Task: estimate the LDA result for hexagonal ordered Mo0.5W0.5SSe (space group P-6m2) (m/n superlattice, m = 1, n = 1).
Answer: hole effective mass (harmonic mean over directions) 0.748 m_0

Q: What does PBE+D3(BJ) give for a sheet of ZrNBr?
A: The electron affinity χ is 4.61 eV.

Task: estimate the r2SCAN result for orthorhombic Zn4ThLa (space group Pmma) (m/n superlattice, m = 2, n = 2).
Answer: enthalpy of formation -0.33 eV atom⁻¹

Task: estimate the HSE06 result for a 2D form of InTe (bilayer, 0° twist, Te atop Te).
Answer: ionization potential (IP) 5.59 eV

Task: estimate the LDA result for SrSeS (space group Cmmm) (1 + 1 superlattice).
Answer: calculated VBM–CBM gap 0.79 eV

Task: estimate the PBE result for orthorhombic SnTiSe4 (space group P222_1) (m/n superlattice, m = 2, n = 2).
Answer: me* 0.42 m_0

Q: What does HSE06 give for a 2D form of GeSc2Se2Te2 (two monolayers in the same orientation, selenium above germanium) (remark: doubtful: the step to a band edge, which was taken from another method's bands, may not hold here)?
A: The vacuum work function is 5.52 eV.

Q: What does PET-OMat-S (machine-learned potential) give for TiNbCrN3 (space group P-3m1)?
A: The volume per atom is 9.8 Å^3/atom.